Y single atom on pristine 2D hexagonal bilayer SiO<sub>2</sub>, free-standing
functional: r2SCAN+rVV10
remark: this method missed its lab check; the path didn't fully converge
ΔE<sub>TS</sub> for atom permeation, referenced to the gas-phase atom: 0.71 eV
saddle-point energy for Y permeation through the sheet, relative to bulk Y: 5.05 eV

the gas-phase dissociation Ni(CNMe)⁺ → Ni⁺ + CNMe, CNMe: methyl isocyanide
functional: ωB97M-V//ωB97X-D3(BJ)
remark: not checked against measurements; unsure, as CCSD(T) disagrees
dissociation energy at 0 K: 3.03 eV

orthorhombic Si<sub>2</sub>N<sub>2</sub>O (No. 36), vacancy-boron pair (V<sub>N</sub>–B<sub>Si</sub>), charge -1, spin 1/2, about C1 symmetry, nucleus: N with 3 Si at 1.71 to 1.83 Å, 3.2 Å from the atom with the most spin
functional: DD-PBE0 on HSE06 geometries
remark: this charge is never the stable one
isotropic part of the nitrogen-14 hyperfine tensor: 28.9 MHz
¹⁴N dipolar HFCC A<sub>dip</sub> (A∥ = A<sub>iso</sub> + 2A_dip): 1.66 MHz
¹⁴N nuclear quadrupole coupling constant: -2.36 MHz
atomic spin population (Voronoi partitioning): 0.045 electrons

MnP-type NiSi with Si substituted on Ni sites at the (111) twin boundary, one antisite atom per 1.14 nm²
functional: DFT-PBEsol
remark: not checked against measurements
min E<sub>seg</sub> vs. substitutional solute in bulk NiSi (E<sub>seg</sub> < 0: segregation favored): -1.43 eV

V_O+H+F near the interface of amorphous Al<sub>2</sub>O<sub>3</sub> on amorphous InGaZnO<sub>4</sub>, 2.0 Å into the amorphous Al2O3 from interface 1
functional: HISS
remark: one site in one model; a lower structure may be missing; not checked against measurements
passivation energy relative to H<sub>2</sub> and F<sub>2</sub> molecular reservoirs (negative = exothermic), E<sub>F</sub> at midgap of amorphous InGaZnO<sub>4</sub>: -5.27 eV
passivation reaction energy (negative if exothermic) from HF (Fermi level at mid-gap of amorphous InGaZnO4): -2.23 eV

bare C54-TiSi2(001), S atom (in F3S; bonded to 3 F, and to Si of the surface) of reacted SF6 (split into F3S (on Si) and 3 × F (on Ti)), coverage 0.64 per nm²
functional: r2SCAN+rVV10
remark: the thin slab distorts; the surface is metastable, as it has a lower form; other products may be lower
min. S-F bond distance: 1.58 Å
distance from S to its farthest bonded F neighbor: 1.73 Å
d(S–Si_surf): 2.52 Å
height z (z = 0 at the top heavy atom of the adsorbate-free surface): 2.7 Å

AlN(10-10) with one NH<sub>2</sub> on each surface Al atom and one H on each surface N atom, F atom (in F5W; bonded to W; accepting 2 H bonds from N; one of 4 alike) of the adsorbed product of the step N-H* + WF6 → N-WF5* + HF, coverage 1.08 per nm²
functional: HSE06 ΔSCF on r2SCAN+rVV10 geometries
remark: its lab check passed, but had no case like this; the product may have lower forms
F 1s core-level binding energy (CLBE, from the surface's pre-adsorption vacuum level, aligned to one measured peak): 688.64 eV

gaseous GeBrI, name: bromoiodogermylene
functional: ωB97X-D3(BJ)
interatomic distance d(Ge-Br): 2.325 Å
interatomic distance d(Ge-I): 2.515 Å
bromine–germanium–iodine angle: 100 deg

free-standing HfO<sub>2</sub> slab (parent phase: monoclinic P21/c, orientation: (100), cation layers: 3), bare
functional: r2SCAN+rVV10
remark: not checked against measurements; it may have no barrier to the lower form; only metastable
in-plane polar displacement of cations relative to anions at the film centre (magnitude): 0.020 Å
out-of-plane polar displacement of cations relative to anions at the film centre (magnitude): 0.006 Å

amorphous In-Ga-Zn oxide (In:Ga:Zn = 4:2:3), O atom (neighbours Zn at 1.94 Å (which has 4 O), Ga at 1.99 Å (5 O), In at 2.06 Å (5 O); 2.38 Å from the defect) at an O vacancy holding one H (charge -1; as H on metal; the missing O was bonded to 3 In and 1 Zn; nearest metals In at 2.2 Å, In at 2.2 Å, Zn at 2.3 Å, In at 2.3 Å and Ga at 3.2 Å)
functional: DFT-r2SCAN
remark: such values missed their lab check; a learned potential made the glass; it may ionize in a larger cell; metals trap two of the electrons, and in HSE06 such forms are almost never as stable as charge +1; the sign means little, as η is near 1
nuclear quadrupole coupling constant C_Q of ¹⁷O: 4.33 MHz
electric field gradient asymmetry parameter: 0.93

single Mo adatom on the Ru_0.75Ni_0.25 top layer of Ru(0001)
functional: DFT-PBEsol
remark: the same calculation in r2SCAN+rVV10 missed its lab check on metal adatoms; the added element's arrangement is assumed
E<sub>ad</sub>, free-atom reference (negative for exothermic adsorption): -6.128 eV

gaseous TiOF⁺, singlet, cation of: fluorooxotitanium
functional: ωB97X-D3(BJ)
mode 1 harmonic frequency (3 modes sorted low to high): 298 cm⁻¹
mode 2 harmonic frequency (3 modes sorted low to high): 836 cm⁻¹
mode 3 harmonic frequency (3 modes sorted low to high): 1207 cm⁻¹

CpH adsorbed on Al-terminated RuAl(100)
functional: detailed balance with unit sticking on RPBE//rev-vdW-DF2
remark: the same calculation in rev-vdW-DF2 missed its lab check on binding energies
log10 of the thermal desorption rate constant k<sub>des</sub> in s⁻¹ at 200 °C: 11.9
log10 of the thermal desorption rate constant k<sub>des</sub> in s⁻¹ at 300 °C: 13.0
log10 of the thermal desorption rate constant k<sub>des</sub> in s⁻¹ at 400 °C: 13.7

amorphous In-Zn oxide (In:Zn = 1:1), O atom (neighbours In at 2.09 Å (which has 6 O), In at 2.14 Å (6 O), In at 2.23 Å (5 O); 2.82 Å from the defect) at interstitial H (charge -1; as H on metal; nearest metals Zn at 1.7 Å, In at 1.9 Å, Zn at 2.5 Å, Zn at 3.2 Å and In at 3.3 Å)
functional: HSE06 on r2SCAN geometries
remark: such values missed their lab check; a learned potential made the glass; usually not the lowest form at this charge
nuclear quadrupole coupling constant C_Q of ¹⁷O: 4.48 MHz
electric field gradient asymmetry parameter: 0.24

gaseous Ti(SH)2, name: bis(sulfanyl)titanium
functional: CCSD(T)//ωB97X-D3(BJ)
remark: not checked against measurements; a ground state's spin is unsure; not a one-electron transition, so may not be a spectrum's first strong band
E(neutral) − E(anion) at the anion's equilibrium geometry: 1.46 eV

As dangling bond (backed by two Ga and one As) near the interface of Al2O3 on As-terminated GaAs(001), 1.6 Å into the GaAs from interface 2, the lower As-terminated (001) face of GaAs against Al2O3, total charge 0, reaction: As-H → bare As + H in a nearby bond
functional: DFT-r2SCAN
remark: one path at one site in one model; a route with other bond changes is lower; the bonds that change differ from those named; not checked against measurements
E<sub>a</sub>,fwd: 1.19 eV
reverse barrier: 1.61 eV

H-free a-SiO_xC_y with 9 at.% C (cell composition Si<sub>42</sub>C<sub>10</sub>O<sub>64</sub>), reaction Si-C + HF → Si-F + H-C of one molecule with one Si-C bond, at one 1.89 Å bond picked as typical, with the attacked Si bonded to 2 O and 2 C, and the leaving C to 4 Si at angles of 82°, 112° and 120° to the bond
functional: rev-vdW-DF2 on r2SCAN+rVV10 geometries
remark: the same calculation in r2SCAN+rVV10 missed its lab check on reaction energies; the glass is a bond-switching model
reaction energy relative to the gas-phase molecule and the pristine glass (negative = exothermic): -0.14 eV

ZrSiO<sub>4</sub> in the amorphous state, reaction Zr-O + H2O → Zr-OH + H-O of one molecule with one Zr-O bond, at one 2.02 Å bond picked for a low product, with the attacked Zr bonded to 6 O, and the leaving O to 3 Zr at angles of 92° and 159° to the bond
functional: r2SCAN+rVV10
remark: this method missed its lab check on reaction energies; a learned potential made the glass; other bonds change too; the search is unsure in glasses with a metal; the attacked bond doesn't fully break
reaction energy relative to the gas-phase molecule and the pristine glass (negative = exothermic): -1.56 eV

an O vacancy near the interface of HfO2/SiO2 on Si(110), 2.2 Å into the amorphous SiO2 from interface 2, the first interface of SiO2 with HfO2, at a site bonded to 1 Hf + 1 Si
functional: DFT-r2SCAN
remark: one site in one model; one charge is only metastable; the same calculation in HSE06 missed its lab check
thermodynamic transition level ε(+2/+1) relative to the Si valence band maximum: -1.25 eV
thermodynamic transition level ε(+1/0) relative to the Si valence band maximum: -0.82 eV

amorphous In-Ga-Zn oxide (In:Ga:Zn = 5:1:6), O atom (bonded to 1 In and 3 Zn at 1.95 to 2.14 Å), defect-free, quenched sample 4
functional: HSE06 on r2SCAN geometries
remark: such values missed their lab check; a learned potential made the glass
nuclear quadrupole coupling constant C_Q of ¹⁷O: -2.62 MHz

gas-phase reaction MoOF4 + cyclo[CH2SiH2CH2SiH2] → MoO(CH2SiH2CH2SiH2F)F3, second reactant: a molecular model of a carbosilane ring of two Si; surface modeled: a low-k organosilicate
functional: transition-state theory with Eckart tunneling on PBE0-D3(BJ)//ωB97X-D3(BJ) (ωB97X-V for some structures)
remark: not checked against measurements
log10 of the high-pressure-limit rate constant (cm³ molecule⁻¹ s⁻¹) at 100 °C: -27.4
log10 of the high-pressure-limit rate constant (cm³ molecule⁻¹ s⁻¹) at 200 °C: -24.7
log10 of the high-pressure-limit rate constant (cm³ molecule⁻¹ s⁻¹) at 300 °C: -22.8
log10 of the high-pressure-limit rate constant (cm³ molecule⁻¹ s⁻¹) at 400 °C: -21.5

B-substituted AlN in the zinc blende structure, with a B cation site fraction of 16.7%, stress-free, one quasi-random Al40B8N48 cell
functional: r2SCAN+rVV10
remark: not checked against measurements
energy referenced to the wurtzite polymorph: 30.4 meV per formula unit

amorphous ternary oxide containing gallium and zinc in a mole ratio of 2 to 1, O atom (bonded to 3 Ga; 3.19 Å from the defect) at interstitial H (charge -1; as a hydroxyl; nearest metals Ga at 2.5 Å, Ga at 2.5 Å, Zn at 2.9 Å, Ga at 3.0 Å and Ga at 3.2 Å)
functional: DFT-r2SCAN
remark: not checked against measurements; a learned potential made the glass; metals trap two of the electrons, and in HSE06 such forms are almost never as stable as charge +1; includes a lasting rearrangement of the glass; without the cell's charged background, about 0.2 eV higher per unit of positive charge; with the core hole its sign may differ
ΔE<sub>B</sub>(O 1s, initial state) with respect to the pristine-film O average: 0.17 eV
initial-state oxygen 1s core-electron binding energy minus that of the same atom without the defect: 0.10 eV

reaction Rh(CO)* → Rh* + CO* on Rh(111) precovered with 9.9 AlCl per nm², 1.01 nm² cell
functional: RPBE//rev-vdW-DF2
remark: the surface itself rearranges; the layer rearranges into a higher form than its reference, and a lower one may exist
E<sub>a</sub> from the adsorbed reactant: 1.77 eV